{"compound": "Cd(OH)(H2O)2–SH in aqueous solution", "system": "before any attack on the bond shown by the dash", "method": "ωB97M-V/SMD//B3LYP-D4", "Cd-S Wiberg bond order (bond to the leaving group)": 0.43, "intrinsic atomic orbital charge on the central Cd [e]": 1.44, "intrinsic atomic orbital charge on the leaving S [e]": -0.80, "HOMO energy [eV]": -8.854, "LUMO energy (may be a diffuse state) [eV]": 0.492}
{"compound": "third transition structure for aqueous oxidation of the Cd-S bond in Cd(OH)(H2O)2-SH (CdS cluster) by Br2", "system": "3 further explicit waters, etchant at 1 mol/L, multistep oxidation; at this point: Cd-Br forms", "method": "ωB97M-V/SMD//B3LYP-D4", "Cd-S Wiberg bond order (bond to the leaving group)": 0.33, "intrinsic atomic orbital charge on the central Cd [e]": 1.50, "intrinsic atomic orbital charge on the leaving S [e]": -0.54, "Cd-Br Wiberg bond order (forming bond)": 0.05}